## alpha-aluminum(III) oxide (R-3c, No. 167), zirconium–germanium defect pair (Zr_{Al}–Ge_{Al}), q = -1, S = 1/2, approximately C3 symmetry
DD-PBE0 on HSE06 geometries results
total aluminum spin population: 0.01 electrons
total germanium spin population: 0.41 electrons
total oxygen spin population: 0.38 electrons
total zirconium spin population: 0.19 electrons

## aluminium nitride, calcium–beryllium defect pair (Ca_{Al}–Be_{Al}), q = -1, S = 1/2, approximately C1 symmetry
HSE06 results
total aluminum spin population: 0.01 electrons
total beryllium spin population: -0.01 electrons
total calcium spin population: 0.05 electrons
total nitrogen spin population: 0.95 electrons